DFT results

[PBEsol] Sn2CuAu2Ni (010) surface (space group Immm, no. 71), thickness t = 8.3 Å: calculated band gap = 0.0 eV